Computed values

low-density amorphous InGaZnO$_{4}$ (5.24 g/cm³), metal with a share of the trapped electrons at interstitial H (charge -1; with two electrons trapped on metals) by r2SCAN (remark: such values missed their lab check; a learned potential made the glass; most sites include a lasting rearrangement of the glass; most sites are probably less stable than at charge +1) → mean abs(C_Q) of ⁷¹Ga for 10 sites with Ga as that atom 22.0 MHz, lower end of the range of unsigned ⁷¹Ga quadrupole couplings C_Q at 10 such gallium sites 12.1 MHz, maximum absolute ⁷¹Ga quadrupolar coupling constant C_Q among 10 sites where that atom is Ga 35.0 MHz, SD (1σ) of absolute ⁷¹Ga C_Q values (10 Ga sites) 8.5 MHz